Computed values

Crystal  Symmetry  System  Theory  Result
Be5MgN4  No. 186  -  HSE06 hybrid DFT  calculated band gap 3.8 eV
VCr2BaO6  No. 12  -  r²SCAN+U  B_0 108 GPa
BeZnSe2  No. 160  temperature: 300  Boltzmann equation in PET-MAD, on a structure that the potential relaxed and DFT didn't  proportion of lattice thermal conductivity due to interband phonon tunnelling at room temperature (Boltzmann transport, machine-learned interatomic potential) 0.29 %; fraction of the scattering of heat-carrying phonons arising from four-phonon (4ph) processes at room temperature in a Boltzmann transport calculation with a machine learning interatomic potential (MLIP) 9.7 %; phonon mean free path at which the normalized cumulative κ_L reaches 0.5 (BTE with an MLFF, T = 300 K) 117.8 nm; κ_ph(300 K) along a from Boltzmann transport with a machine-learned force field 26.33 W/(m·K); κ_lat along the b axis at room temperature from the phonon Boltzmann equation with a machine-learned potential 26.33 W/(m·K); c-axis phonon thermal conductivity κ_ph at room temperature (Boltzmann transport equation, MLFF) 20.47 W/(m·K)
VCr3SiB4  Imm2  -  r2SCAN meta-GGA  average volume per atom 9 A^3/atom